First-principles data

formula; symmetry; method; remark; result
BaCaLa2O5; Immm; r²SCAN; without LO-TO splitting; maximum zone-center phonon frequency (no LO-TO splitting) 685 cm⁻¹
AgCuAl2S2Te2; C2; GGA-PBEsol; -; "arithmetic mean of the Voigt and Reuss shear moduli 22.21 GPa; VRH-averaged elastic modulus E 59.71 GPa; Poisson's ratio (Voigt–Reuss–Hill average) 0.344; longitudinal acoustic velocity (polycrystalline average) 4.405 km s⁻¹; aggregate shear-wave velocity VS 2.147 km s⁻¹"